Simulation summary

| crystal | space group | theory | remark | energy of mixing from Zr2InN and Zr2AlN in the P63/mmc structure [meV/atom] |
|---|---|---|---|---|
| zirconium aluminum indium nitride Zr12AlIn5N6 | P-62m | SCAN+rVV10 | doubtful: it includes the strain energy of another functional's geometry | 1.447 |